{"compound": "GaCuTi₆", "space_group": "P4/mmm, #123", "method": "DFT-r2SCAN", "net magnetic moment [μB/atom]": 0.00}
{"compound": "BiBaSb", "space_group": "Cmcm, #63", "method": "r2SCAN+rVV10", "absorption of a small sphere in water (400 to 700 nm) [μm²/μm³]": 25, "absorption of a small sphere in water (700 to 1350 nm) [μm²/μm³]": 6.5}
{"compound": "Sr₃Ge₂As₄", "space_group": "C2/c, #15", "method": "r2SCAN+rVV10", "hole mass (at 7° from c) [m_e]": 0.19, "hole mass (at 7° from the normal to the bc plane) [m_e]": 1.1, "hole mass (along b) [m_e]": 1.4}
{"compound": "SiSe₂", "space_group": "Cmc2₁, #36", "method": "r2SCAN+rVV10", "nearest neighbours (Si–Se) [Å]": 2.26}
{"compound": "Y₄Ba₃O₉", "space_group": "R32, #155", "method": "DFT-r2SCAN", "gap slope with pressure [meV/GPa]": 26.7, "calculated gap slope with log volume [eV]": -2.94, "calculated least direct gap slope with log volume [eV]": -2.94, "hydrostatic bulk modulus [GPa]": 110}
{"compound": "NiCo2AsO6", "space_group": "R3", "method": "r2SCAN+U shifted to the HSE06 gap", "refractive index at 589 nm (across c)": 2.27, "refractive index at 589 nm (along c)": 2.20}
{"compound": "InCsO", "space_group": "Cmce, #64", "method": "r2SCAN+rVV10", "formation energy [eV/atom]": -1.31}
{"compound": "Hf₃Te₄", "space_group": "C2/m, #12", "method": "r2SCAN+rVV10", "absorption of a small sphere in water (400 to 700 nm) [μm²/μm³]": 11, "absorption of a small sphere in water (700 to 1350 nm) [μm²/μm³]": 10}
{"compound": "TlFrF₂", "space_group": "C2/m, #12", "method": "DFT-r2SCAN", "mean electron effective mass [m_e]": 0.64}
{"compound": "Ga₃Zn₂Y₂", "space_group": "Cmcm, #63", "method": "DFT-r2SCAN", "volume [Å³/atom]": 19.4}
{"compound": "Fe₂As₃Se", "space_group": "Pm, #6", "method": "DFT-r2SCAN", "elastic constant (C11) [GPa]": 275, "elastic constant (C12) [GPa]": 104, "elastic constant (C13) [GPa]": 56.7, "elastic constant (C22) [GPa]": 123, "elastic constant (C23) [GPa]": 28.5, "elastic constant (C33) [GPa]": 324}
{"compound": "Nb₃Ge", "space_group": "I-4, #82", "method": "DFT-r2SCAN", "colour CIELAB (L*)": 79, "colour CIELAB (a*)": 1, "colour CIELAB (b*)": 2, "colour CIELAB (C*)": 2}
{"compound": "Zn₆TiSc₂", "space_group": "P6/mmm, #191", "method": "DFT-r2SCAN", "bulk modulus [GPa]": 93}
{"compound": "Ir₅Co₄", "space_group": "Immm, #71", "method": "DFT-r2SCAN", "mean Bader basin volume (Co) [Å³]": 9.9, "mean Bader basin volume (Ir) [Å³]": 15.2}
{"compound": "Ga₃Nb₁₂Si", "space_group": "Pmmm, #47", "method": "DFT-r2SCAN", "colour CIELAB (L*)": 80, "colour CIELAB (a*)": 0.00, "colour CIELAB (b*)": 4, "colour CIELAB (C*)": 4}
{"compound": "Ag₂LiRbCl₄", "space_group": "I222, #23", "method": "r2SCAN+rVV10", "mean electron effective mass [m_e]": 0.50}
{"compound": "La6BiAs3Te2", "space_group": "C2/m", "method": "r2SCAN+rVV10", "plasma frequency [eV]": 3.23, "rms Fermi velocity [×10⁵ m/s]": 5.84, "resistivity times mean free path [×10⁻¹⁶ Ω m²]": 28.2, "lowest plasma frequency [eV]": 3.01, "highest plasma frequency [eV]": 3.37, "resistivity times mean free path along best axis [×10⁻¹⁶ Ω m²]": 26.1}
{"compound": "SrLaIn4", "space_group": "Imm2", "method": "DFT-r2SCAN", "mean Bader charge (Sr) [e]": 1.31, "mean Bader charge (La) [e]": 1.31, "mean Bader charge (In) [e]": -0.65}
{"compound": "AcBi2O4Br", "space_group": "P4/mmm", "method": "r2SCAN shifted to the HSE06 gap with spin–orbit coupling", "refractive index at long wavelengths": 2.32, "electronic permittivity": 5.40, "refractive index at 589 nm": 2.47, "birefringence at long wavelengths": 0.219, "birefringence at 589 nm": 0.278, "onset of direct absorption at 1 per μm [eV]": 2.78}
{"compound": "C18H14F2N2Si", "space_group": "P-1", "method": "r2SCAN+rVV10", "hole mass (at 17° from the normal to the ab plane) [m_e]": 8.9, "hole mass (at 15° from [110]) [m_e]": 19, "hole mass (at 20° from [1−10]) [m_e]": 36}
{"compound": "Ca3AgSn3", "space_group": "C2/m", "method": "DFT-r2SCAN", "formation energy [eV/atom]": -0.67}
{"compound": "SnPd₃Sb₂", "space_group": "P2₁/m, #11", "method": "DFT-r2SCAN", "interband ε2 (0.5 eV)": 100, "interband ε2 (0.75 eV)": 49, "interband ε2 (1 eV)": 35, "interband ε2 (1.25 eV)": 30, "interband ε2 (1.5 eV)": 25, "interband ε2 (2 eV)": 18}
{"compound": "Ti₅C₄N", "space_group": "Immm, #71", "method": "DFT-r2SCAN", "mean interband ε2 from 800 to 2500 nm": 13}
{"compound": "Al₄PdBa", "space_group": "Pmma, #51", "method": "DFT-r2SCAN", "states at the Fermi level [per eV per atom]": 0.26}